compound & symmetry & case & theory & remark & result & experiment \\
\hline
Al2GaP2As & I4mm & +1.5% biaxial strain in the (110) plane, other dimensions held & PBEsol & - & density of electronic states g(E) within roughly 0.2 eV on either side of the Fermi level 0.440 states/eV per atom; E_strain 5.366 meV per atom; average in-plane stress (σ_xx + σ_yy)/2 (tensile > 0) 3.314 GPa & - \\
rhombohedral In₇As₃Sb₄ & R3 & - & r²SCAN & - & calculated E_gap 0.00 eV & - \\
tetragonal Te (tellurium) & P4₁ & - & LDA & - & VRH shear modulus G 20.91 GPa; Young's modulus (Voigt–Reuss–Hill average) 48.63 GPa; Hill-averaged Poisson ratio 0.163 & Te (P3121): shear modulus 16.7 GPa (polycrystal, 298 K), Young's modulus 41 GPa; Te (hexagonal, P3121): Poisson's ratio 0.33 \\
rhombohedral Pb₄MgS₂Se₃ & R-3m & - & MS-PBEl & - & calculated lowest direct bandgap 0.658 eV & - \\
monoclinic CrWN₂ & Cm & - & CHGNet 0.3.0 (machine-learned potential) & - & volume 9.4 A^3/atom & - \\
orthorhombic In₄AlP₄Sb & Imm2 & (001) plane strained biaxially by -3% & PET-MAD-S 1.6 (machine-learned potential) & - & E_strain 12.76 meV per atom; average in-plane stress (σ_xx + σ_yy)/2 (tensile > 0) -2.669 GPa & - \\
rhombohedral BaIrRh₂In₄ & R-3m & (11-20) plane strained biaxially by +1.5% & r²SCAN & - & cell parameter along the c axis 31.31 Å; crystal density 8.936 g cm⁻³; avg. NN distance r_NN 2.846 Å; shortest bond length from Ir to its first coordination sphere 2.779 Å; longest center-to-vertex distance in the Ir coordination polyhedron 2.819 Å; (11-20) out-of-plane strain -0.903 % & - \\
monoclinic AuPS₂ & Pm & - & PBEsol+D3 & - & electron effective mass m* 0.36 m0 & - \\
hexagonal La₆ZnCuAl₆Si₄ & P-62m & - & r²SCAN & - & volume 22.3 A^3/atom & - \\
Hf3S5Te & P31m & - & rev-vdW-DF2 & without LO-TO splitting & highest Γ-point phonon frequency 312 1/cm & - \\
monoclinic P₄SO₆ & P2₁/c & - & r²SCAN+D3(BJ) & - & hole effective mass m_h* harmonically averaged over directions 1.037 m0 & - \\
tetragonal Sr₂CuNiO₃Se & P4/nmm & - & LDA & doubtful: it includes the strain energy of another functional's geometry & heat of formation -1.84 eV per atom & - \\
orthorhombic Cd₂Pb₃Sn₃S₈ & Pmm2 & [100] axis strained uniaxially by +1.5% & r²SCAN & - & E_strain 1.031 meV per atom; uniaxial normal stress (compression negative) 0.949 GPa & - \\
orthorhombic Al₆N₃P₂As & Pmm2 & at 4 GPa & rMS-RPBEl & - & density of electronic states g(E) within roughly 0.4 eV on either side of the Fermi level 0.114 states/eV per atom & - \\
tetragonal UAuP₂ & I4/mmm & - & PBEsol & doubtful & highest spin magnetic moment among all atomic sites 0.163 Bohr magnetons & - \\
orthorhombic FePSe & Immm & - & MS0 & doubtful: it includes the strain energy of another functional's geometry & heat of formation 0.12 eV per atom & - \\
rhombohedral RuAgF₆ & R-3 & [0001] axis strained uniaxially by +2.4% & PET-OMat-S (machine-learned potential) & - & volume 16.3 A^3/atom & - \\
BaCdCu2P2 & P-3m1 & on the lattice of BaMgCu2P2 & r²SCAN & - & density of electronic states g(E) within roughly 0.2 eV on either side of the Fermi level 0.090 states/eV per atom & - \\
tetragonal TaGeAs & P4/nmm & - & LDA & - & density of electronic states g(E) within roughly 0.2 eV on either side of the Fermi level 0.277 states/eV per atom & - \\
orthorhombic Sc₄GeSe₃ & Pmmm & - & r²SCAN & - & crystal density 4.915 g cm⁻³; avg. NN distance r_NN 2.710 Å & - \\
CaMg2Co & Cmcm & - & SevenNet-l3i5 (machine-learned potential) & - & heat of formation 0.05 eV per atom & - \\
VTe2 & R3m & - & rev-vdW-DF2 & - & magnetization M 0.28 μB/atom & - \\
monoclinic Y₄Ta₃NbO₁₆ & C2 & at the lattice parameters of Sc₄Ta₃NbO₁₆ & PBEsol & - & electron effective mass m* 1.15 m0 & - \\
rhombohedral Ge₂Si₃C₂ & R3m & at 4.5 GPa & r²SCAN & - & volume change -3.557 % & - \\
tetragonal Cu₂ZnPbSe₄ & I-42m & - & PBEsol & - & heat of formation -0.29 eV per atom & - \\
monoclinic AlGaSSe₂ & Cm & Cm configuration, 71% heteroatomic pairs & r²SCAN & - & volume 24.3 A^3/atom & - \\
KRbU2O6 & Fm-3m & +1% uniaxial strain along [111] & HSE06 & doubtful: the result may have an error that comes from the set-up or the analysis & threshold energy for strong absorption (10 per micrometer) 6.113 eV; reflectance R at λ = 589 nm 11.22 %; n at 589 nm 2.008; imaginary refractive index (589 nm) 0.000; n at 193 nm 2.777; imaginary refractive index (193 nm) 0.449 & - \\
monoclinic Rb₃KCu₂P₂ & Pm & - & r²SCAN & - & heat of formation -0.40 eV per atom & - \\
cubic TiIrCoPt & F-43m & - & r²SCAN & - & heat of formation -0.33 eV per atom & - \\
monoclinic AuIn₄P₂ & C2/m & at the lattice parameters of AuSn₄P₂ & r²SCAN & - & avg. NN distance r_NN 2.625 Å; In-site bond distance averaged over the first neighbor shell 2.791 Å & - \\
trigonal CsLaCdCl₆ & P312 & - & AM05 & - & calculated E_gap 4.22 eV & - \\
orthorhombic Ta₃Co₅ & Cmmm & - & PBEsol & doubtful & n at 589 nm 4.368; imaginary refractive index (589 nm) 3.756; imaginary refractive index (193 nm) 2.746 & - \\